We ran r²SCAN+rVV10 on the band of the rock of CH3 bonded to C (mixed with the rock of CH3 bonded to N; the higher in wavenumber of 2 such; one mode per cell) at the reacting site before the step O-H* + (O)2Hf(NEtMe)2* → (O)3Hf(NEtMe)* + HNEtMe (earlier: Hf(NEtMe)4 binds at O-H and loses NEtMe as HNEtMe, then the grafted group loses NEtMe as HNEtMe to another O-H) on amorphous SiO2 with 4.1 OH per nm² (1.5 nm² cell) (remark: one small patch, and a learned potential made the glass) and found that its relative contribution of the named vibration to the band is 38 %.
When a neutral In atom on Ga's site in clean GaAs(001)-c(4×4)β, strained by +3.0% in its plane (A = 1.35 nm² per surface cell) is calculated with rev-vdW-DF2//r²SCAN+rVV10 (remark: r2SCAN+rVV10 missed its lab check), the ΔE_seg, 9th → 3rd atomic layer (< 0 if favourable) is -0.22 eV, the segregation energy E(atomic layer 5) − E(atomic layer 9) is -0.04 eV and the energy change on moving the solute from the ninth to the seventh atomic layer (negative if favourable) is -0.04 eV.